DFT results

According to DFT-PBEsol, Ru₃WO₈ (Immm) has a lowest optical phonon at the zone centre (negative if imaginary) of -223.1 cm⁻¹.

According to MACE-MPA-0+D3(BJ) (machine-learned potential), BaTiAs₂O₈ (P3̄) has an elastic constant C44 of 23.96 GPa, a Poisson's ratio (Hill average) of 0.252, a longitudinal speed of sound in a polycrystal of 4.019 km/s, a transverse speed of sound in a polycrystal of 2.315 km/s and an elastic Debye temperature of 313.5 K.

At the RPA@r2SCAN level, dolomite-type SrMgC₂O₆ shows a formation energy of -2.35 eV per atom.

According to DFT-HSE06, inverse perovskite Sc₃InN (-1.2% uniaxial deformation along [110]) has a lowest optical phonon at the zone centre (negative if imaginary) of 155.0 cm⁻¹.

At the DFT-PBEsol level, Sn4MgS5 (R-3m) shows a volume of 22.6 Å³ per atom.

According to revTPSS, BaInGe (P3m1) has a density of states within about 0.2 eV of the Fermi level of 0.490 states/eV per atom and a mean Fermi velocity of 5.247 10⁵ m/s.

At the rMS-RPBEl level, La₂PtGe (Amm2) shows a density of states within about 0.2 eV of the Fermi level of 0.516 states/eV per atom and a mean Fermi velocity of 3.353 10⁵ m/s.

According to PET-OMat-S (machine-learned potential), ZrSc7Sn4 (I-42m) has a bulk modulus of 67 GPa.

At the evGW0@PBEsol level, CsZnBiF6 (P312) (-1.5% biaxial strain in the (10-10) plane, other dimensions held) shows a calculated smallest direct gap of 8.061 eV.

At the DFT-HSE06 level, TiTaZn₄ (P4/mmm) shows a volume of 15.3 Å³ per atom.

According to DFT-PBEsol, InGaS₂ (P2₁/m) (remark: without LO-TO splitting) has a highest zone-center phonon frequency of 414 cm⁻¹.

According to DFT-HSE06, Mg₂Er (Fd3̄m) (remark: doubtful; without LO-TO splitting) has a highest zone-center phonon frequency of 341 cm⁻¹.

According to SOGGA, Na2GeN2 (I4/mmm) (+1.5% biaxial strain in the (100) plane, other dimensions held) (remark: without LO-TO splitting) has a highest zone-center phonon frequency of 941 cm⁻¹.

At the DFT-PBEsol level, VMo (P4/nmm) (2:2 superlattice) shows a bulk modulus of 239 GPa.

At the DFT (LDA) level, MoNiAl₂ (Fm3̄m) ((001) in-plane biaxial strain of +1%) shows a calculated band gap of 0.00 eV.

According to DFT (LDA), BeCdGeS₄ (I4̄) has a formation energy of -0.69 eV per atom.